an adlayer of N(CH3)2 on Si-terminated TiSi(210) (axes b < c < a) (0.97 nm² cell) was studied in RPBE//rev-vdW-DF2 (remark: not checked against measurements), where its mean formation energy per adsorbate (1.0 per nm², against CH4(g), NH3(g) and H2(g)) equals 2.21 eV, its mean formation energy per adsorbate (2.1 per nm², against CH4(g), NH3(g) and H2(g)) equals 2.26 eV, its mean formation energy per adsorbate (3.1 per nm², against CH4(g), NH3(g) and H2(g)) equals 2.26 eV, its mean formation energy per adsorbate (4.1 per nm², against CH4(g), NH3(g) and H2(g)) equals 2.35 eV, its mean formation energy per adsorbate (5.1 per nm², against CH4(g), NH3(g) and H2(g)) equals 2.67 eV and its mean formation energy per adsorbate (6.2 per nm², against CH4(g), NH3(g) and H2(g)) equals 3.25 eV. Within r²SCAN, CaRh2Ge2 (space group I4/mmm) (remark: not checked against measurements) is found to have an electron-phonon coupling constant λ of 0.213, a transport electron-phonon coupling constant λ_tr (along a) of 0.221, a transport electron-phonon coupling constant λ_tr (along c) of 0.214 and a logarithmic average phonon energy ω_log of 17.5 meV. the gas-phase electron–TaOF collision process yielding the TaF⁺ fragment ion, a neutral O atom and 2 free electrons was studied in B2GP-PLYP-D3(BJ)//ωB97X-D3(BJ) (remark: not checked against measurements), where its thermochemical threshold energy at 0 K equals 15.59 eV. A nearest-neighbor V_{O}–V_{O} pair in tetragonal HfSiO4 (space group I41/amd) (charge -3, spin 1/2, about C1 symmetry, nucleus: Hf with 6 O at 2.11 to 2.68 Å and 1 Hf at 3.06 Å, 3.06 Å from the atom with the most spin) was studied in r2SCAN on HSE06 geometries, where its net spin on the atom (in its Voronoi cell) equals 0.212 electrons. the gas-phase ion-pair formation e⁻ + ReF → Re⁺ + F⁻ + e⁻ was studied in r2SCAN-D4//ωB97X-D3(BJ) (remark: not checked against measurements; includes a large, rough spin-orbit shift; a ground state's spin is unsure), where its thermochemical threshold energy at 0 K equals 8.80 eV. Within harmonic transition-state theory on rev-vdW-DF2, the reaction SiF3* → SiF2* + F* on Si-terminated hexagonal MoSi2(10-11) (remark: this method missed its lab check on barriers) is found to have a log10 of the forward rate constant in s⁻¹ (200 °C) of 11.7, a log10 of the forward rate constant in s⁻¹ (300 °C) of 11.8, a log10 of the forward rate constant in s⁻¹ (400 °C) of 11.9 and a log10 of the backward rate constant in s⁻¹ (300 °C, per site at unit coverages) of 11.5. Within HSE06, a Pt_{Si} center in beta-Si3N4 (spin magnetic moments of 1 and 0 μB in charge states -3 and -4, respectively) (remark: an unsure charge correction) is found to have a mass-weighted displacement ΔQ between the charge states (-3/-4) of 4.42 amu^½ Å and a largest displacement of an atom between the charge states (-3/-4) of 0.28 Å. Within HSE06 (partly with r2SCAN force constants) + T-matrix and Boltzmann transport, a Ge_{Ga} center in zinc-blende GaSb (q = +1, defect density 1×10²⁰ cm⁻³, without phonon-carrier scattering) (remark: the same calculation in r2SCAN missed its lab check on dopants that give free carriers; the defect's scattering is probably a little low; the change in the bonds probably reaches beyond the atoms calculated) is found to have a mean phonon-defect scattering rate (0.5 THz) of 0.0022 ns⁻¹, a mean phonon-defect scattering rate (1 THz) of 0.042 ns⁻¹, a mean phonon-defect scattering rate (1.5 THz) of 1.5 ns⁻¹, a mean phonon-defect scattering rate (2 THz) of 8.4 ns⁻¹ and a mean phonon-defect scattering rate (3 THz) of 1.4 ns⁻¹.